* rhombohedral Ga₄Br₇ (R-3m): r²SCAN (remark: doubtful) directional harmonic mean hole mass ⟨1/mh*⟩⁻¹ 2.481 m0
* tetragonal AgIn (P4/mmm), (100) biaxial strain, ε∥ = +1%, ε⊥ = 0: GGA-PBEsol minimum optical phonon frequency ω_min at the Γ point (imaginary modes negative) 71.43 1/cm